formula, case, theory, remark, indium-115 quadrupolar coupling C_Q [MHz], quadrupolar asymmetry parameter η_Q
a-In-Zn-O (cation ratio In:Zn = 5:1), "In atom (with a share of the trapped electrons; neighbours O at 2.02, 2.16 and 2.29 Å; nearest metal In at 2.89 Å; 2.79 Å from the defect) at interstitial H (charge -1; as a hydroxyl; nearest metals Zn at 2.6 Å, In at 2.6 Å, In at 2.7 Å, In at 2.8 Å and In at 2.8 Å)", LAK on r2SCAN geometries, "such values missed their lab check, which had only other elements; a learned potential made the glass; it may ionize in a larger cell; metals trap two of the electrons, and in HSE06 such forms are almost never as stable as charge +1; includes a lasting rearrangement of the glass", -428, 0.73